Computed values

Crystal, Symmetry, Functional, Theoretical bandgap [eV]
HfPb2O6, P-31m, PBEsol, 1.01
CdAl2O4, Pnma, DD-r2SCANH, 5.83
CuZn2Ga, Pmm2, optB88-vdW, 0.00
MgInAlSe4, I-4, HSE06, 2.83